First-principles data

* TaPd2Pt in I4/mmm: DFT (r2SCAN) average Bader charge of Ta 1.68 e, average Bader charge of Pd -0.40 e, average Bader charge of Pt -0.89 e
* Co2RuGa4 in I4/mmm: DFT (r2SCAN) average Bader charge of Co -0.31 e, average Bader charge of Ru -0.79 e, average Bader charge of Ga 0.35 e
* K2SrF6 in P-1: DFT (r2SCAN) average Bader charge of K 0.90 e, average Bader charge of Sr 1.70 e, average Bader charge of F -0.58 e
* CaMg3Cu2 in P6/mmm: DFT (r2SCAN) average Bader charge of Ca 1.36 e, average Bader charge of Mg 1.21 e, average Bader charge of Cu -2.50 e
* Cu5(SeO3)4Cl2 in P21/c: r2SCAN+U average Bader charge of Cu 1.23 e, average Bader charge of Se 2.09 e, average Bader charge of Cl -0.57 e, average Bader charge of O -1.12 e
* Ba2Pd3Ge5 in Ibam: DFT (r2SCAN) average Bader charge of Ba 1.25 e, average Bader charge of Pd -0.62 e, average Bader charge of Ge -0.13 e
* C8H10O5 in P21: r2SCAN+rVV10 average Bader charge of C 0.48 e, average Bader charge of H 0.19 e, average Bader charge of O -1.14 e
* Mg2Zr4Ti in Cmmm: DFT (r2SCAN) average Bader charge of Mg 0.37 e, average Bader charge of Zr -0.19 e, average Bader charge of Ti 0.01 e